When RuCoIrSi6 (space group I4mm) is calculated with MACE-MPA-0 (machine-learned potential), the frequency of the lowest Γ-point optical mode (negative values denote imaginary frequencies) is 96.42 cm-1.

We ran r2SCAN+D3(BJ) on 3R-ScCuO2 ([11-20], [1-100] shear strain component = +2.25%) and found that its frequency of the lowest Γ-point optical mode (negative values denote imaginary frequencies) is 137.4 cm-1, its average high-frequency dielectric constant is 5.540 and its n_avg (long-wavelength limit, mean over directions) is 2.354.

We ran PET-MAD-S 1.6 (machine-learned potential) on ScPb2VO6 (space group Amm2) and found that its frequency of the lowest Γ-point optical mode (negative values denote imaginary frequencies) is 49.39 cm-1.

When SiO2 (space group Imma) (+1.6% biaxial strain in the (100) plane) is calculated with non-SCC DFTB (tight binding), the frequency of the lowest Γ-point optical mode (negative values denote imaginary frequencies) is -47.95 cm-1.

When CSiO4 (space group Cmmm) is calculated with MACE-MPA-0 (machine-learned potential) (remark: doubtful: it relaxed to a cell whose proportions differ from the given one's by over 8%), the frequency of the lowest Γ-point optical mode (negative values denote imaginary frequencies) is -526.2 cm-1.

When a sheet of GaS (+3% uniaxial strain in its plane, at right angles to a shortest lattice vector) is calculated with PBE, the frequency of the lowest Γ-point optical mode (negative values denote imaginary frequencies) is 66.90 cm-1.

We ran vdW-DF-C09 on NiTi2 (space group Fm-3m) and found that its frequency of the lowest Γ-point optical mode (negative values denote imaginary frequencies) is 233.0 cm-1.

We ran MACE-MPA-0 (machine-learned potential) on nickeline (NiAs) (space group P63/mmc) ((0001) in-plane biaxial strain of -3%, no out-of-plane cell relaxation) and found that its frequency of the lowest Γ-point optical mode (negative values denote imaginary frequencies) is 120.4 cm-1.

When ordered GaP0.75As0.25 (space group P-4m2) is calculated with PBE, the frequency of the lowest Γ-point optical mode (negative values denote imaginary frequencies) is 77.16 cm-1.

When CsCr2P2 (space group I4/mmm) is calculated with PET-OMat-S (machine-learned potential), the frequency of the lowest Γ-point optical mode (negative values denote imaginary frequencies) is 56.41 cm-1.

When Mg4STe3 (space group P-4m2) (+1.5% biaxial strain in the (001) plane) is calculated with PBE, the frequency of the lowest Γ-point optical mode (negative values denote imaginary frequencies) is 47.22 cm-1.

We ran PBEsol on Zn3S2Se (space group P3m1) (+2.4% (0001) biaxial strain) and found that its frequency of the lowest Γ-point optical mode (negative values denote imaginary frequencies) is 36.15 cm-1, its average high-frequency dielectric constant is 6.594 and its n_avg (long-wavelength limit, mean over directions) is 2.568.